Simulation summary

- reaction Ru(CH2CHCHCH2)(PhEt)* + O* → Ru(PhEt)* + CH2CHCHCH2O* on Ru(10-15) precovered with 5.9 O per nm², 1.69 nm² cell, PhEt: ethylbenzene: r2SCAN+rVV10//rev-vdW-DF2 (remark: the same calculation in rev-vdW-DF2 missed its lab check on clean surfaces' barriers; the layer rearranges into a higher form than its reference, and a lower one may exist; the search may have missed a lower arrangement of the layer; only an estimate, as no saddle converged; the clean surface's cell may differ in width; the clean surface's value is doubtful) transition-state destabilization relative to the clean surface, both energies referenced to the gas (positive = less stable) 2.10 eV
- (CH3)3CNH2* dissociation into CH3C(CH2)(CH3)NH2* + H* on the Rh(111) surface at an acac coverage of 1.9 nm⁻², 1.57 nm² cell, acac: acetylacetonate: r2SCAN+rVV10//rev-vdW-DF2 (remark: the same calculation in rev-vdW-DF2 missed its lab check on clean surfaces' barriers; the slab's lower magnetic state isn't used; the clean surface's cell may differ in width) transition-state destabilization relative to the clean surface, both energies referenced to the gas (positive = less stable) 0.10 eV
- SiH3Cl* → SiH2Cl* + H* on Si-terminated CoSi2(111) with 3.4 EtCp nm⁻² preadsorbed, A = 1.49 nm²: RPBE//rev-vdW-DF2 (remark: the layer has a lower arrangement that the search missed; the clean surface's cell may differ in width; DFT didn't follow the whole path; the clean surface's value is doubtful; it binds differently on the clean surface) transition-state destabilization relative to the clean surface, both energies referenced to the gas (positive = less stable) 1.62 eV
- reaction Ir(cod)(Cp)* → Ir(cod)* + (Cp)* on Ir(211) precovered with 7.7 O per nm², 1.82 nm² cell, cod: 1,5-cyclooctadiene: rev-vdW-DF2 (remark: this method missed its lab check on clean surfaces' barriers; the clean surface's value is doubtful; the clean surface was searched harder than the layer; DFT didn't follow the whole path; it binds differently on the clean surface) transition-state destabilization relative to the clean surface, both energies referenced to the gas (positive = less stable) 1.63 eV
- CH3CH2OH* → CH3CHOH* + H* on Mo(110) already carrying 8.9 × 10¹⁴ Cl adatoms/cm², A = 1.12 nm²: rev-vdW-DF2 (remark: this method missed its lab check on clean surfaces' barriers; the layer rearranges into a higher form than its reference, and a lower one may exist; only an estimate, as no saddle converged; it binds differently on the clean surface) transition-state destabilization relative to the clean surface, both energies referenced to the gas (positive = less stable) 1.40 eV
- SiHCl3* → SiCl3* + H* on Cl-precovered Ni/Si-terminated NiSi(111) (6.9 Cl/nm²), A = 1.16 nm²: rev-vdW-DF2 (remark: this method missed its lab check on clean surfaces' barriers; the barrier may be too high, as the path starts above the reactants' lowest state; the layer rearranges into a higher form than its reference, and a lower one may exist; it binds differently on the clean surface) transition-state destabilization relative to the clean surface, both energies referenced to the gas (positive = less stable) 0.83 eV
- elementary step AlH(CH3)2* → AlH(CH3)* + CH3* on θ-CuAl2(001) (Al termination) precovered with 2.2 hexafluoroacetylacetonate (hfac) per nm², 1.83 nm² cell, hfac: hexafluoroacetylacetonate: rev-vdW-DF2 (remark: this method missed its lab check on clean surfaces' barriers; counts from the reactant's rearranged layer; the search may have missed a lower arrangement of the layer; the clean surface's cell may differ in width) transition-state destabilization relative to the clean surface, both energies referenced to the gas (positive = less stable) 0.20 eV
- reaction Ni(CH2CHCH2)2* → Ni(CH2CHCH2)(CH2CCH2)* + H* on Ni-terminated δ-Ni2Si(100) (axes b < a < c) precovered with 6.7 CH3 per nm², A = 1.05 nm²: RPBE//rev-vdW-DF2 (remark: the layer rearranges into a higher form than its reference, and a lower one may exist; it binds differently on the clean surface) transition-state destabilization relative to the clean surface, both energies referenced to the gas (positive = less stable) 2.41 eV
- MoF5* → MoF4* + F* on Cl-precovered, Si-terminated Mo3Si(110) (7.4 Cl/nm²), A = 1.35 nm²: RPBE//rev-vdW-DF2 (remark: the saddle has no imaginary mode on a rigid slab; the layer rearranges into a higher form than its reference, and a lower one may exist) transition-state destabilization relative to the clean surface, both energies referenced to the gas (positive = less stable) 2.99 eV
- reaction AlH3(N(CH3)3)* → AlH2(N(CH3)3)* + H* on Al-terminated RuAl(100) precovered with 2.5 (EtCp) per nm², A = 1.61 nm²: rev-vdW-DF2 (remark: this method missed its lab check on clean surfaces' barriers; the layer rearranges into a higher form than its reference, and a lower one may exist; the search may have missed a lower arrangement of the layer; the clean surface's cell may differ in width) transition-state destabilization relative to the clean surface, both energies referenced to the gas (positive = less stable) 1.07 eV
- the reaction TaBr5* → TaBr4* + Br* on Al-terminated Al3Ta(110) precovered with 7.2 Br per nm², 1.4 nm² cell: optB88-vdW//rev-vdW-DF2 (remark: the same calculation in rev-vdW-DF2 missed its lab check on clean surfaces' barriers; the layer has a lower arrangement that the search missed; the surface itself rearranges; the layer rearranges into a higher form than its reference, and a lower one may exist; may include a further rebuilding of the surface; only an estimate, as no saddle converged; it binds differently on the clean surface) transition-state destabilization relative to the clean surface, both energies referenced to the gas (positive = less stable) 2.58 eV
- the reaction WCl6* + Si* → WCl5* + SiCl* on Si-terminated tetragonal WSi2(112) precovered with 14.5 Si per nm², 1.24 nm² cell: RPBE//rev-vdW-DF2 (remark: the surface itself rearranges; the search may have missed a lower arrangement of the layer) transition-state destabilization relative to the clean surface, both energies referenced to the gas (positive = less stable) 0.54 eV